Calculated properties

DFT (r2SCAN) run on ScMgTi (space group P4/nmm) finished: scandium electric field gradient (V_zz) = -0.31 ×10²¹ V/m², electric field gradient asymmetry η at the scandium nucleus = 0.89, size of the Sc NMR quadrupolar coupling C_Q = 1.63 MHz, max. NQR freq. (Sc) = 0.320 MHz, magnesium electric field gradient (V_zz) = 0.02 ×10²¹ V/m², titanium electric field gradient (V_zz) = -0.36 ×10²¹ V/m²
DFT (r2SCAN) run on orthorhombic Ba4 Ir1 (space group Fdd2) finished: shortest Ba–Ir bond length = 2.91 Å